Computed values

In6Se7 (P21/m), iodine on the selenium site (I_Se), Wyckoff site 2e at 0.16, 0.25, 0.49, growth conditions giving the lowest defect formation energy by r2SCAN+rVV10 with HSE06 band edges (remark: further charges may be stable) → energy of formation for net charge +1 with the electron chemical potential at the VBM 0.67 eV, energy of formation for net charge 0 with the electron chemical potential at the VBM 0.97 eV
MgS4Zn3 (P-43m), lithium on the magnesium site (Li_Mg) by r2SCAN with HSE06 band edges → unpaired-spin count for q = +1 0.00, unpaired-spin count for q = 0 1, unpaired-spin count for q = -1 0.00
Ru4Si3(100) slab (Pnma), Ru (out of Ru2Si2) termination above RuSi (out of Ru3Si), 2 Ru (out of Ru3Si), Si, RuSi2 (out of Ru2Si2) and Si by r²SCAN → Ru surface-atom displacement along the outward normal, referenced to the slab center -0.45 Å
O9Pb3Ti2Zr (Cm), lead antisite on the zirconium site (Pb_Zr) by r2SCAN with HSE06 band edges → no-phonon line energy for electron trapping by the defect in charge state -1 1.86 eV, relaxation energy for electron capture in charge state -1 0.89 eV, mean energy of the phonons coupled to electron capture by a center of charge -1 68 meV, lower bound on the Huang–Rhys factor S for electron capture in charge state -1 13.2, classical barrier height Eb for radiationless electron capture at defect charge -1 0.26 eV, vertical emission energy for radiative electron capture by the -1 state 0.96 eV
P2S7Zr(111) slab (Fddd), 2 S termination above S, P and 2 S by r2SCAN+rVV10 → filled surface-state level above Ev 0.18 eV, scalar surface stress ½ Tr f (positive if tensile) -0.1 N/m
C6H6CuN5(010) slab (Pmmn), 2 H (out of NH2) termination above C, H, C, N (out of NH2), CuC2N3, NH2, C, C, H, H, C, C and NH2 by r2SCAN+rVV10 → H surface-atom displacement along the outward normal, referenced to the slab center -0.22 Å
Ga2O4Sn(100) slab (Ama2), a half layer of SnO termination above O by r²SCAN → Sn surface-atom displacement along the outward normal, referenced to the slab center -0.21 Å, O surface-atom displacement along the outward normal, referenced to the slab center 0.05 Å
zinc-blende InP, zinc interstitial defect (Zn_i), growth conditions giving the lowest defect formation energy by r2SCAN+rVV10 with HSE06 band edges (remark: further charges may be stable) → formation energy for EF in the middle of the band gap 1.36 eV